DFT results

At the DFT-PBE level, Al$_4$PAs$_3$ [Amm2] shows a m$_e$* of 0.31 m_e. At the optB88-vdW level, Sn$_5$MgO$_6$ [P4mm] shows a m$_e$* of 0.39 m_e. According to DFT (LDA), Na$_2$In$_2$GeS$_6$ [Cc] ([100] axis strained by +2.25%, remaining dimensions unchanged) has a m$_e$* of 0.26 m_e. At the PBEsol+D3 level, AgP$_2$ [P2$_1$/c] (biaxially strained by +2% in the (001) plane, cell otherwise fixed) (remark: doubtful) shows a m$_e$* of 0.36 m_e. At the DFT-PBEsol level, SnSi4C5 [P3m1] (+2% uniaxial strain along [1-100]) shows a m$_e$* of 0.41 m_e. According to DFT (r2SCAN), Al$_4$N$_3$F$_3$ [C2] (under biaxial strain of +2% in the (001) plane) has a m$_e$* of 0.36 m_e. At the DFT-PBE level, AgPbLaTeO$_6$ [F-43m] (remark: doubtful: the gap is so narrow that the bands may be inverted) shows a m$_e$* of 0.43 m_e. At the r2SCAN+rVV10 level, trigonal GeSb$_2$Te$_4$ shows a m$_e$* of 0.14 m_e. According to mBJ, ScAlO$_3$ [R3c] (remark: doubtful) has a m$_e$* of 3.19 m_e. According to DFT-PBEsol, ScInO$_3$ [C2/m] has a m$_e$* of 0.41 m_e. At the DFT-PBEsol level, AlN (under biaxial strain of -0.8% in the (10-10) plane) shows a m$_e$* of 0.30 m_e. At the PBEsol+D3(BJ) level, Ga$_2$AlAs$_3$ [Imm2] (under biaxial strain of -1% in the (001) plane) shows a m$_e$* of 0.07 m_e. At the DFT (LDA) level, KAgF$_2$ [P-3m1] shows a m$_e$* of 0.53 m_e. At the DFT (LDA) level, cubic perovskite CsCaF$_3$ [Pm-3m] shows a m$_e$* of 0.45 m_e. At the optB88-vdW level, Zn2HfSnO6 [R3] shows a m$_e$* of 0.30 m_e. According to DFT-PBEsol, Sr2TiZrO6 [P4/mmm] (on the lattice of Sr2HfZrO6) (remark: doubtful) has a m$_e$* of 0.69 m_e.